Q: What does LAK on r2SCAN geometries give for an O atom (bonded to 2 Ga and 1 Zn; 3.97 Å from the defect) at interstitial H (charge -1; as H on metal; nearest metals In at 1.9 Å, In at 2.1 Å, In at 2.8 Å, In at 2.8 Å and Zn at 2.9 Å) in amorphous InGaZnO4 of low density (4.75 g/cm³) (remark: such values missed their lab check; a learned potential made the glass; the structure isn't a minimum in HSE06; usually not the lowest form at this charge)?
A: The quadrupole coupling C_Q of ¹⁷O is 5.03 MHz.